Q: What does transition-state theory on rev-vdW-DF2//r2SCAN+rVV10 give for the reaction Hf(MeCp)2Me2 → Hf(MeCp)2Me* + Me* (Hf(MeCp)2Me2 = dimethylbis(methylcyclopentadienyl)hafnium) on hydroxylated m-ZrO₂(1̄11) surface (4.5 bridging OH/nm²) (A = 1.33 nm², P = 10 Pa) (remark: this method missed its lab check on sticking probabilities; with estimated vibrations)?
A: The log10 of the surface reaction rate constant relative to the adsorbed state, k in s⁻¹, T = 250 °C is 5.6.

Task: estimate the transition-state theory on optB88-vdW//r2SCAN+rVV10 result for the reaction O-H* + HfCl4 → O-HfCl3* + HCl at a full inhibitor layer of ethanol (bound by EtOH + OH* → C2H5O* + H2O; 5.6 per nm²), less one molecule per cell, on Cu2O(100) with 5.6 bridging OH per nm² (a model of copper's native oxide) (1.43 nm² cell, gas at 10 Pa) (remark: not checked against measurements; with estimated vibrations).
Answer: log10 of the surface reaction rate constant relative to the adsorbed state, k in s⁻¹, T = 250 °C 5.3

Q: What does transition-state theory on rev-vdW-DF2//r2SCAN+rVV10 give for the reaction SnCl4 → SnCl3* + Cl* (opening one of the surface's Si-Si bonds) on Si(100)-(2×1), with one H on each dimer atom (1.18 nm² cell, gas at 10 Pa) (remark: this method missed its lab check on sticking probabilities; other bonds change too; with estimated vibrations)?
A: The log10 of the surface reaction rate constant relative to the adsorbed state, k in s⁻¹, T = 250 °C is 1.7.

Task: estimate the transition-state theory on optB88-vdW//r2SCAN+rVV10 result for the reaction RuO4 → RuO4* (between the inhibitors) at a full inhibitor layer of butylamine (bound by BuNH2 → C4H10N* + ½ H2; 6.1 per nm²) on bare Cu(111) (1.48 nm² cell, gas at 10 Pa) (remark: not checked against measurements; from a constrained structure, not a true saddle; the adsorbed precursor is ionized, so this holds only at about one per cell; the top may be a constrained point on the way into the layer; with estimated vibrations).
Answer: log10 of the surface reaction rate constant relative to the adsorbed state, k in s⁻¹, T = 250 °C -4.8

Q: What does transition-state theory on optB88-vdW//r2SCAN+rVV10 give for the reaction [C4H4N]* + Mo(CO)6 → [C4H4N]Mo(CO)5* + CO at a full inhibitor layer of pyrrole (bound by pyrrole → C4H4N* + ½ H2; 4.7 per nm²), less one molecule per cell, on clean W(110) (A = 1.48 nm², P = 10 Pa) (remark: not checked against measurements; from a constrained structure, not a true saddle; with estimated vibrations)?
A: The log10 of the surface reaction rate constant relative to the adsorbed state, k in s⁻¹, T = 250 °C is -21.5.

Q: What does transition-state theory on rev-vdW-DF2//r2SCAN+rVV10 give for the reaction Mo(NMe2)4 → Mo(NMe2)3* + NMe2* (with one of the surface's O pulled off it and onto the Mo; Mo(NMe2)4 = tetrakis(dimethylamido)molybdenum) on native oxide of molybdenum, modeled as amorphous MoO₃ with 4.1 OH per nm² (A = 1.46 nm², P = 10 Pa) (remark: this method missed its lab check on sticking probabilities; from a constrained structure, not a true saddle; its electronic state is in doubt; one patch of a glass that a learned potential made; with estimated vibrations)?
A: The log10 of the surface reaction rate constant relative to the adsorbed state, k in s⁻¹, T = 250 °C is -6.7.

Q: What does transition-state theory on rev-vdW-DF2//r2SCAN+rVV10 give for the reaction MoCl5 → MoCl4* + Cl* at a full inhibitor layer of acetylacetone (enol) (bound by Hacac + OH* → C5H7O2* + H2O; 3.3 per nm²), less one molecule per cell, on amorphous HfO₂ surface bearing 6.7 OH groups per nm² (A = 1.19 nm², P = 10 Pa) (remark: not checked against measurements; from a constrained structure, not a true saddle; one patch of a glass that a learned potential made; the top may be a constrained point on the way into the layer; with estimated vibrations)?
A: The log10 of the surface reaction rate constant relative to the adsorbed state, k in s⁻¹, T = 400 °C is 7.1.

Task: estimate the transition-state theory on rev-vdW-DF2//r2SCAN+rVV10 result for the reaction F* + MoOCl4 → MoOFCl4* (bound by one of its O in the place of that F) on a-Al₂O₃ surface covered with fluorine at 7.2 atoms/nm² (A = 1.11 nm², P = 10 Pa) (remark: this method missed its lab check on sticking probabilities; includes a rearrangement of the surface; one patch of a glass that a learned potential made; the slab has a lower form; with estimated vibrations).
Answer: log10 of the surface reaction rate constant relative to the adsorbed state, k in s⁻¹, T = 250 °C 1.4

Q: What does transition-state theory on HSE06-D3(BJ)//r2SCAN+rVV10 give for the reaction N-H* + HfCl4 → N-HfCl3* + HCl at a full inhibitor layer of HCOOH (bound by HCOOH + NH2* → CHO2* + NH3; 4.3 per nm²), less one molecule per cell, on amorphous Si₃N₄ with surface densities of 4.3 NH₂ and 4.3 NH per nm² (A = 1.16 nm², P = 10 Pa) (remark: not checked against measurements; its edge-sharing tetrahedra may be unusually reactive; one patch of a glass that a learned potential made; the slab has a lower form; with estimated vibrations)?
A: The log10 of the surface reaction rate constant relative to the adsorbed state, k in s⁻¹, T = 250 °C is -1.1.

Q: What does transition-state theory on HSE06-D3(BJ)//r2SCAN+rVV10 give for the reaction Ru(tmm)(CO)3 → Ru(tmm)(CO)2* + CO (Ru(tmm)(CO)3 = tricarbonyl(trimethylenemethane)ruthenium) at a full inhibitor layer of butanethiol (bound by BuSH + OH* → C4H9S* + H2O; 5.2 per nm²) on amorphous InGaZnO₄ surface bearing 6.9 OH groups per nm² (A = 1.16 nm², P = 10 Pa) (remark: not checked against measurements; from a constrained structure, not a true saddle; one patch of a glass that a learned potential made; the slab has a lower form; with estimated vibrations)?
A: The log10 of the surface reaction rate constant relative to the adsorbed state, k in s⁻¹, T = 250 °C is -46.0.

Q: What does transition-state theory on optB88-vdW//r2SCAN+rVV10 give for the reaction Hf(OtBu)4 → Hf(OtBu)3* + OtBu* (Hf(OtBu)4 = tetrakis(tert-butoxo)hafnium) at a full inhibitor layer of butanethiol (bound by BuSH → C4H9S* + ½ H2; 5.7 per nm²) on clean Ru(0001) (A = 1.57 nm², P = 10 Pa) (remark: not checked against measurements; a surface atom is drawn up, over an unknown barrier; from a constrained structure, not a true saddle; with estimated vibrations)?
A: The log10 of the surface reaction rate constant relative to the adsorbed state, k in s⁻¹, T = 250 °C is -77.6.

Q: What does transition-state theory on optB88-vdW//r2SCAN+rVV10 give for the reaction MoF6 → MoF5* + F* at a full inhibitor layer of ethanol (bound by EtOH + OH* → C2H5O* + H2O; 3.4 per nm²), less one molecule per cell, on amorphous SiO₂ surface bearing 4.1 OH groups per nm² (A = 1.45 nm², P = 10 Pa) (remark: not checked against measurements; one patch of a glass that a learned potential made; the slab has a lower form; with estimated vibrations)?
A: The log10 of the surface reaction rate constant relative to the adsorbed state, k in s⁻¹, T = 400 °C is 3.7.

Q: What does transition-state theory on rev-vdW-DF2//r2SCAN+rVV10 give for the reaction Hf(NMe2)4 → Hf(NMe2)3* + NMe2* (Hf(NMe2)4 = tetrakis(dimethylamido)hafnium) at a full inhibitor layer of butanethiol (bound by BuSH → C4H9S* + ½ H2; 5.4 per nm²), less one molecule per cell, on clean Pt(111) (A = 1.67 nm², P = 10 Pa) (remark: not checked against measurements; a surface atom is drawn up, over an unknown barrier; an unconfirmed saddle; the inhibitors move aside, over an unknown barrier; with estimated vibrations)?
A: The log10 of the surface reaction rate constant relative to the adsorbed state, k in s⁻¹, T = 250 °C is -20.1.

Task: estimate the transition-state theory on rev-vdW-DF2//r2SCAN+rVV10 result for the reaction Ru(EtCp)2 → C14H17Ru* + H* (by C-H scission, on the surface's metal atoms; Ru(EtCp)2 = bis(ethylcyclopentadienyl)ruthenium) at a full inhibitor layer of butyltrihydroxysilane (bound by Si(nBu)(OH)3 → SiC4H11O3* + ½ H2; 5.6 per nm²) on clean TiN (100) facet (A = 1.78 nm², P = 10 Pa) (remark: not checked against measurements; a surface atom is drawn up, over an unknown barrier; from a constrained structure, not a true saddle; its electronic state is in doubt; with estimated vibrations).
Answer: log10 of the surface reaction rate constant relative to the adsorbed state, k in s⁻¹, T = 250 °C -71.4

Q: What does transition-state theory on rev-vdW-DF2//r2SCAN+rVV10 give for the reaction [C2H3O2]* + Ru(tmm)(CO)3 → [C2H3O2]Ru(tmm)(CO)2* + CO (Ru(tmm)(CO)3 = tricarbonyl(trimethylenemethane)ruthenium) at a full inhibitor layer of acetic acid (bound by AcOH + OH* → C2H3O2* + H2O; 3.4 per nm²), less one molecule per cell, on a-WO₃ surface (4.1 OH nm⁻²) representing the native oxide of tungsten (A = 1.46 nm², P = 10 Pa) (remark: not checked against measurements; an unconfirmed saddle; one patch of a glass that a learned potential made; with estimated vibrations)?
A: The log10 of the surface reaction rate constant relative to the adsorbed state, k in s⁻¹, T = 250 °C is -6.0.

Task: estimate the transition-state theory on rev-vdW-DF2//r2SCAN+rVV10 result for the reaction Ru(tmm)(CO)3 → Ru(tmm)(CO)2* + CO (Ru(tmm)(CO)3 = tricarbonyl(trimethylenemethane)ruthenium) at a full inhibitor layer of bis(dimethylamino)dimethylsilane (bound by SiMe2(NMe2)2 + H* → SiC4H12N* + C2H7N; 3.1 per nm²), less one molecule per cell, on amorphous Ta₂O₅ surface bearing 4.7 OH groups per nm² (A = 1.27 nm², P = 10 Pa) (remark: not checked against measurements; one patch of a glass that a learned potential made; other bonds change too; the slab has a lower form; with estimated vibrations).
Answer: log10 of the surface reaction rate constant relative to the adsorbed state, k in s⁻¹, T = 250 °C -4.9

Task: estimate the transition-state theory on optB88-vdW//r2SCAN+rVV10 result for the reaction MoOCl4 → MoOCl3* + Cl* at a full inhibitor layer of butanal (bound by butanal → C4H7O* + ½ H2; 5.9 per nm²), less one molecule per cell, on clean Mo(110) (A = 1.54 nm², P = 10 Pa) (remark: not checked against measurements; from a constrained structure, not a true saddle; the adsorbed precursor is ionized, so this holds only at about one per cell; the rate leaves out the wait in a deeper state, so may be far too fast; the top may be a constrained point on the way into the layer; with estimated vibrations).
Answer: log10 of the surface reaction rate constant relative to the adsorbed state, k in s⁻¹, T = 400 °C 6.8

Task: estimate the transition-state theory on optB88-vdW//r2SCAN+rVV10 result for the reaction Ru(EtCp)2 → Ru(EtCp)* + EtCp* (Ru(EtCp)2 = bis(ethylcyclopentadienyl)ruthenium) at a full inhibitor layer of aniline (bound by aniline → C6H6N* + ½ H2; 2.0 per nm²), less one molecule per cell, on clean Co(0001) (A = 1.47 nm², P = 10 Pa) (remark: not checked against measurements; from a constrained structure, not a true saddle; the top may be a constrained point on the way into the layer; with estimated vibrations).
Answer: log10 of the surface reaction rate constant relative to the adsorbed state, k in s⁻¹, T = 250 °C 7.4

Q: What does transition-state theory on HSE06-D3(BJ)//r2SCAN+rVV10 give for the reaction butanal → C4H7O* + H* (as an enolate) on amorphous TiO₂ surface bearing 4.1 OH groups per nm² (A = 1.46 nm², P = 10 Pa) (remark: r2SCAN+rVV10 missed its lab check on sticking probabilities; one patch of a glass that a learned potential made; with estimated vibrations)?
A: The log10 of the surface reaction rate constant relative to the adsorbed state, k in s⁻¹, T = 250 °C is 1.0.